Relaxed structures from a DFT study of interstitial O near the interface of SiO2 on Si0.5Ge0.5(001) strained to Si

They can include metastable forms and reference structures, such as a clean host or a free molecule. Learned potentials proposed many of the starting structures, and made any amorphous part.

A periodic cell (Ge88H12O139Si178), relaxed in HSE06:
417
Lattice="10.8886 10.8886 0 -10.8886 10.8886 0 0.5626 0.159 30.5215" pbc="T T T"
O -8.006 8.159 0.165
O 2.866 8.157 0.161
O -2.532 2.674 0.3
O -2.493 13.553 0.266
Si 1.704 7.073 0.603
Si -6.931 9.315 0.645
Si -6.499 15.005 0.641
Si 4.416 15.029 0.641
Si 1.731 17.961 0.621
Si 3.941 9.309 0.655
Si -9.568 12.086 0.69
Si 1.336 12.085 0.72
Si -3.377 7.329 0.785
Si -1.729 9.081 0.75
Si -3.579 12.413 0.756
Si 7.284 12.418 0.801
Si -3.383 18.214 0.788
Si -1.741 19.964 0.766
Si -1.476 3.786 0.905
Si -1.412 14.645 0.87
Si 2.812 5.387 1.878
Si 2.835 16.283 1.891
Ge -5.256 8.217 1.954
Ge 0.138 8.207 1.98
Ge 5.625 8.21 1.958
Si -8.07 10.87 2.009
Si 2.817 10.856 2.036
Ge -5.169 13.647 2.037
Si -2.563 16.364 2.01
Ge 0.143 19.097 1.974
Si -2.603 5.49 2.057
Si -2.582 10.808 2.11
Si 8.296 10.803 2.13
Ge 5.703 13.66 2.068
Ge 0.118 2.611 2.16
Ge 0.134 13.489 2.191
Ge -6.674 6.769 3.322
Ge 4.203 6.759 3.317
Si 1.535 4.069 3.381
Si -9.398 9.546 3.423
Si 1.485 9.534 3.44
Ge -6.673 12.27 3.365
Ge 4.207 12.268 3.386
Si 1.55 14.962 3.39
Ge -1.174 17.671 3.441
Si -3.902 4.147 3.493
Ge -1.181 6.789 3.453
Si 6.882 9.545 3.485
Si -3.996 9.555 3.469
Si -3.876 15.026 3.455
Ge -1.259 12.141 3.567
Ge 9.629 12.152 3.562
Si -8.017 8.175 4.742
Ge 0.178 5.383 4.843
Si -2.588 8.203 4.797
Si 2.87 8.167 4.753
Si -2.573 13.646 4.846
Si -8.005 13.653 4.788
Si 2.88 13.655 4.807
Ge -5.325 16.314 4.821
Ge 0.184 16.273 4.843
Ge 5.544 16.326 4.845
Si -2.585 19.078 4.799
Si -2.576 2.761 4.852
Ge 0.146 10.797 4.935
Ge -5.346 10.894 4.855
Ge 5.538 10.893 4.873
Ge 0.151 21.692 4.923
Si -1.234 4.073 6.239
Ge -3.928 6.836 6.211
Ge 1.562 6.804 6.214
Si -6.73 9.515 6.192
Si 4.148 9.515 6.211
Ge -9.342 12.268 6.217
Ge -3.928 12.278 6.239
Ge 1.537 12.268 6.226
Ge 6.96 12.283 6.249
Si -6.699 14.979 6.224
Si -1.228 14.955 6.237
Si 4.18 14.986 6.242
Ge -3.919 17.706 6.218
Ge 1.568 17.7 6.208
Si -1.288 9.492 6.273
Si -1.28 20.382 6.265
Ge 0.147 2.747 7.642
Si -2.596 5.426 7.589
Si 2.869 5.423 7.639
Ge -5.326 8.225 7.62
Ge 0.134 8.167 7.627
Ge 5.565 8.215 7.619
Si -8.037 10.849 7.601
Si -2.604 10.872 7.645
Si 2.836 10.859 7.621
Si 8.293 10.875 7.641
Ge -5.312 13.663 7.636
Ge 5.577 13.675 7.645
Si -2.582 16.293 7.605
Ge 0.143 19.059 7.624
Ge 0.143 13.636 7.656
Si 2.866 16.324 7.651
Si -3.914 4.133 9.023
Si 1.533 4.082 9.029
Ge -1.269 6.781 9.01
Ge 4.188 6.825 9.049
Si 1.493 9.536 9.02
Si -3.953 9.554 9.038
Si 6.939 9.558 9.027
Ge -6.71 12.243 8.988
Ge 4.167 12.267 8.998
Si -3.91 14.985 9.031
Si 1.534 14.98 9.037
Ge -1.247 17.663 9.013
Si 1.52 20.421 9.009
Ge -1.272 12.254 9.061
Ge 9.626 12.262 9.057
Ge 4.191 17.727 9.059
Ge 0.114 5.393 10.41
Si -2.607 8.185 10.385
Si 2.825 8.227 10.43
Si 8.29 8.184 10.364
Ge -5.342 10.901 10.436
Ge 5.543 10.912 10.418
Si -8.016 13.621 10.403
Si 2.874 13.656 10.43
Si 8.292 13.701 10.434
Ge -5.287 16.317 10.436
Ge 0.142 16.29 10.438
Ge 0.162 21.75 10.428
Ge 0.126 10.857 10.456
Si -2.606 13.657 10.465
Ge 5.605 16.345 10.454
Si 2.835 19.12 10.454
Si 9.617 9.506 11.744
Si 4.208 4.058 11.792
Ge 1.481 6.799 11.794
Ge 6.985 6.84 11.829
Si -1.311 9.505 11.797
Si -6.736 9.599 11.848
Si 4.14 9.602 11.813
Ge -9.329 12.255 11.837
Ge 1.546 12.267 11.827
Ge 6.887 12.367 11.805
Si 4.204 15.006 11.83
Ge 1.518 17.69 11.847
Si -1.239 4.095 11.868
Ge -3.892 6.845 11.873
Ge -3.99 12.299 11.87
Si -1.242 14.978 11.853
Si 8.259 10.899 13.015
Si 2.834 5.368 13.122
Ge 5.544 8.266 13.148
Ge 0.169 2.736 13.241
Ge 0.047 8.149 13.195
Ge -5.319 8.285 13.204
Si -2.676 10.821 13.173
Ge 0.162 13.639 13.233
Si -2.566 16.334 13.235
Si 2.901 16.327 13.247
Ge 0.039 19.038 13.2
Si -2.55 5.447 13.281
Si -8.032 10.911 13.323
Si 2.847 10.918 13.293
Ge -5.368 13.691 13.343
Ge 5.533 13.733 13.334
Ge 4.139 6.804 14.44
Si 1.435 9.493 14.531
Si 6.93 9.688 14.45
Ge 9.606 12.136 14.468
Ge -1.284 12.161 14.486
Si 1.454 20.351 14.543
Si 1.582 4.082 14.625
Si 1.555 14.997 14.628
Ge 4.26 17.761 14.618
Si -3.999 9.592 14.685
Si -3.888 15.054 14.661
Si 7.014 15.05 14.71
Ge -1.311 17.702 14.733
Ge -1.266 6.825 14.76
Ge -6.739 12.313 14.836
Ge 4.114 12.361 14.776
Ge 5.662 5.684 15.934
Si 2.789 8.153 15.854
Si 8.165 8.376 15.902
Si 10.909 10.708 15.853
Si 0.032 10.754 15.873
Si -2.523 13.595 15.904
Si 8.392 13.569 15.916
Ge 5.671 11.004 16.003
Si 2.81 19.092 15.962
Ge 0.247 5.416 16.052
Ge -5.074 5.718 16.101
Si -2.656 8.282 16.09
Ge 0.209 16.319 16.061
Si 2.994 3.018 16.238
Ge -5.271 10.959 16.223
Si 2.968 13.927 16.21
O 1.028 0.874 16.594
O 1.061 11.796 16.603
Si 4.474 9.243 16.978
Ge 6.281 7.675 17.131
Si -0.808 3.637 17.203
Si -0.848 14.544 17.216
Si 9.38 9.722 17.331
Si 4.221 15.507 17.344
Si 4.2 4.645 17.365
Si 1.82 6.631 17.358
Si -6.902 9.626 17.375
Si -1.498 9.819 17.378
Si 7.336 12.077 17.353
Si -3.561 12.193 17.443
Si 1.827 17.494 17.357
Si 0.77 2.006 17.72
O 2.264 2.649 17.709
Si 0.766 12.93 17.725
O 2.253 13.593 17.701
Ge -3.949 7.171 17.766
O 3.041 5.682 17.902
O 8.4 10.936 17.876
O -2.48 11.039 17.913
O 3.063 16.551 17.877
H -7.829 10.555 18.077
H 4.003 9.565 18.349
H -1.276 4.045 18.538
H -1.375 14.958 18.531
O 1.066 7.283 18.644
O 6.794 12.915 18.639
O 5.002 14.878 18.627
O -5.84 14.992 18.642
O -0.974 19.743 18.615
O -0.955 9.003 18.696
O -3.941 13.167 18.711
O 1.107 18.114 18.671
Si -5.534 8.55 18.888
O 0.307 1.235 19.064
O 0.3 12.147 19.059
O -3.359 4.469 19.424
Si -0.28 7.712 19.418
Si 6.212 8.085 19.414
Si 6.309 14.28 19.355
Si -4.518 14.51 19.428
Si -0.229 18.561 19.445
O -1.302 6.441 19.458
O -3.423 15.724 19.532
Si -2.875 6.017 19.654
O -4.89 9.831 19.711
O -1.173 17.245 19.659
O 6.125 9.685 19.793
O 4.912 7.394 20.122
O -6.1 7.537 20.055
O 7.505 7.482 20.171
Si -2.638 16.944 20.29
Si 0.044 12.144 20.649
Si 0.088 1.289 20.658
O 5.847 13.904 20.838
O 0.146 8.171 20.908
O -4.988 14.118 20.915
O 0.258 19.132 20.872
O -1.538 12.09 21.038
O 0.753 2.662 21.145
O 9.4 12.125 21.064
O -3.127 6.296 21.246
Si -5.206 10.428 21.187
O 0.716 10.79 21.247
O -6.143 11.737 21.154
O 0.69 13.503 21.194
Si 5.772 10.306 21.26
O -10.11 10.85 21.294
O 4.726 11.54 21.273
O 3.285 13.713 21.515
O -7.557 13.873 21.557
Si 4.771 7.539 21.732
Si -6.289 7.707 21.658
Si 4.756 13.106 21.713
Si -6.09 13.253 21.721
O -3.816 10.876 21.845
O 1.684 4.991 21.943
Si 0.064 9.453 21.89
O 7.12 10.92 21.88
O 1.71 15.82 21.887
O -2.587 16.644 21.874
Si 0.128 20.376 21.885
O -5.971 9.26 22.02
O 3.089 18.16 22.016
Si 1.852 3.37 22.082
O 3.237 7.223 22.105
O 5.167 9.069 22.131
O 9.434 9.733 22.124
Si 1.843 14.198 22.072
O -1.5 9.748 22.198
Si -2.277 11.164 22.153
Si 8.673 11.156 22.152
O 5.776 6.494 22.441
O -5.3 6.764 22.51
Si -3.841 6.102 22.692
Si 2.39 16.948 22.822
Si 2.438 6.064 22.885
Si -3.722 16.801 23.021
O -3.944 4.54 23.128
O 5.261 13.327 23.238
O 0.817 9.139 23.273
O -5.602 13.271 23.263
O 0.837 20.039 23.286
O 1.547 2.825 23.568
O 8.825 11.806 23.612
O -2.186 11.903 23.58
O 1.569 13.707 23.58
O -3.923 15.321 23.61
O 3.536 16.147 23.632
O 3.545 5.201 23.689
O -3.087 6.897 23.885
O 1.359 17.555 23.901
O 1.433 6.706 23.963
Si 6.214 14.33 24.081
O -3.26 17.83 24.173
H 1.86 3.293 24.345
H 1.996 14.133 24.328
Si -4.779 14.167 24.325
Si 0.695 18.923 24.441
Si 0.721 8.062 24.467
O -0.843 18.618 24.75
O -0.803 7.718 24.806
O 7.244 13.416 24.921
Si 8.129 12.068 25.033
Si -2.769 11.994 25.075
Si 3.873 5.025 25.247
Si -2.227 7.136 25.233
O -3.815 13.215 25.189
O 5.332 15.141 25.169
Si 3.953 15.964 25.167
O -5.797 14.879 25.349
O -3.539 10.611 25.434
Si -2.224 18.118 25.37
O 7.235 10.774 25.467
O 1.425 8.651 25.776
O 2.743 15.086 25.804
O 1.392 19.454 25.781
O 2.553 4.322 25.871
O 4.196 6.466 25.882
O 4.11 17.396 25.874
O -2.062 5.714 26.006
O -1.519 12.297 26.052
O 9.329 12.315 26.081
O -2.03 16.71 26.15
O -5.398 8.764 26.239
O 5.552 8.754 26.237
O -2.895 8.209 26.258
O 8.107 8.406 26.34
H -8.059 10.567 26.359
H 2.922 10.584 26.421
Si -3.935 9.436 26.47
Si 6.957 9.54 26.488
O 0.78 2.619 26.743
O 0.81 13.533 26.678
Si -6.31 7.619 26.949
Si 4.644 7.603 26.944
Si -8.728 9.395 26.933
Si 2.226 9.409 26.954
Si 2.074 14.429 27.118
Si -0.718 2.19 27.212
Si 2.03 3.536 27.179
Si -0.675 13.081 27.174
Si -1.853 5.154 27.509
O 3.326 8.341 27.529
O -1.493 3.572 27.573
O -7.611 8.371 27.55
O -1.45 14.462 27.554
Si -1.828 16.042 27.601
O -7.663 13.517 27.762
O 3.19 13.506 27.821
O -3.939 10.128 27.943
O 5.368 15.042 27.94
O 6.926 10.182 27.975
O -5.482 15.029 27.976
O -5.456 6.826 28.08
O 5.499 6.819 28.083
O 1.177 9.902 28.089
O 1.672 15.625 28.11
O 1.103 20.793 28.053
O -0.624 6.007 28.166
O 1.653 4.651 28.267
O -3.224 5.386 28.325
O -5.455 12.327 28.283
O 5.423 12.356 28.297
O -0.634 16.892 28.309
O -0.466 12.016 28.382
O 10.356 12.014 28.422
O -3.198 16.214 28.427
Si -6.252 13.71 28.521
Si 4.617 13.73 28.535
Si 6.086 16.335 28.624
Si -4.783 16.323 28.666
Si -4.681 11.098 29.008
Si 6.175 11.129 29.042
Si 0.604 5.527 29.112
Si 0.194 10.707 29.088
Si 11.04 10.699 29.09
Si 0.67 16.38 29.117
O -0.926 9.694 29.689
O 9.933 9.684 29.704
O 1.442 6.729 29.789
O -5.746 10.208 29.843
O 1.502 17.572 29.81
H -3.103 7.237 29.879
O 5.102 10.231 29.856
H -3.12 18.155 29.879
O -3.583 11.782 29.968
O 7.262 11.799 30.018
O -6.482 14.032 30.096
O 4.413 14.06 30.107
H 2.448 2.226 30.181
O -0.043 4.564 30.212
H 2.487 13.118 30.23
O 0.121 15.321 30.191
O 5.835 16.244 30.228
O -5.091 16.254 30.258
O -9.909 11.147 30.4
O 0.984 11.169 30.415
